First-principles data

When the (10-10) surface plane of GdZnIn [P63/mmc, no. 194] (ZnIn-terminated, with 2 Gd beneath) is calculated with r2SCAN, the half the trace of the surface stress tensor (tensile positive) is 2.0 N/m.